Simulation summary

MgZn2SbAs (C2/m)
functional: LDA
remark: doubtful: it includes the strain energy of another functional's geometry
enthalpy of mixing ΔH_mix from the P-3m1 end members MgZn2As2 and MgZn2Sb2: 26.76 meV per atom